At the PBE+D3 level, orthorhombic ZnGeN$_{2}$ [Pna2$_{1}$] (biaxially strained by +2% in the (001) plane) shows a conduction-band effective mass of 0.16 mₑ.

At the DFT (PBE) level, Al$_{2}$O$_{3}$ [R3m] (ε$_{biax}$ = -3% in the (0001) plane, all other strains zero) shows a conduction-band effective mass of 0.39 mₑ.